Computed values

pristine p(2×2)-reconstructed Ge(100) with buckled dimers, N atom (in C6H18N3Sn; bonded to 2 C and Sn) of reacted Sn(NMe2)4 (split into C6H18N3Sn (on Ge) and C2H6N (on Ge)), coverage = 0.78/nm2 | r²SCAN+rVV10 (remark: other products may be lower) | shortest N-C bond distance: 1.44 Å | maximum bond distance r$_{max}$(N–C): 1.45 Å | bond length d(N-Sn): 2.07 Å | height relative to the topmost heavy atom of the surface before adsorption: 4.0 Å
chlorinated α-Al$_{2}$O$_{3}$(0001) slab with a terminal Cl density of 5.1 nm⁻² and a bridging OH density of 5.1 nm⁻², N atom (in C4H13N2Si; bonded to 2 C and Si) of the adsorbed product of the step O-H* + SiH(NMe2)3 → O-SiH(NMe2)2* + HNMe2, coverage = 0.73/nm2 | r²SCAN+rVV10 (remark: the product may have lower forms) | shortest N-C bond distance: 1.45 Å | maximum bond distance r$_{max}$(N–C): 1.46 Å | bond length d(N-Si): 1.68 Å | height relative to the topmost heavy atom of the surface before adsorption: 0.8 Å
NiSi(010) (clean surface, Pnma indexing, b = shortest axis), N atom (bonded to 2 C and Ta, and to Ni of the surface) of intact adsorbed Ta(NMe2)5, coverage = 0.44/nm2 | r²SCAN+rVV10 (remark: the thin slab distorts; the surface is metastable, as it has a lower form; at best metastable, as a reacted form is lower) | shortest N-C bond distance: 1.46 Å | maximum bond distance r$_{max}$(N–C): 1.48 Å | bond length d(N-Ta): 2.21 Å | interatomic distance of the N-Ni bond (adsorbate to substrate): 2.14 Å | height relative to the topmost heavy atom of the surface before adsorption: 2.4 Å
clean (110) surface of tungsten, N atom (bonded to 2 C and Zr) of intact adsorbed Zr(NMe2)4, coverage = 0.88/nm2 | r²SCAN+rVV10 (remark: at best metastable, as a reacted form is lower) | shortest N-C bond distance: 1.44 Å | maximum bond distance r$_{max}$(N–C): 1.45 Å | bond length d(N-Zr): 2.09 Å | height relative to the topmost heavy atom of the surface before adsorption: 4.7 Å
clean (111) surface of iridium, N atom (bonded to 2 C and Hf, and to Ir of the surface; one of 2 alike) of intact adsorbed Hf(NEtMe)4, coverage = 0.63/nm2 | r²SCAN+rVV10 | shortest N-C bond distance: 1.47 Å | maximum bond distance r$_{max}$(N–C): 1.48 Å | bond length d(N-Hf): 2.36 Å | interatomic distance of the N-Ir bond (adsorbate to substrate): 2.13 Å | height relative to the topmost heavy atom of the surface before adsorption: 2.3 Å